DFT results

Compound  Symmetry  Functional  Remark  Energy of mixing from Pt3Ga and Pt3Sn in the Pm-3m structure [meV/atom]
Pt9GaSn2  No. 164  r²SCAN  doubtful: it includes the strain energy of another functional's geometry  -3.277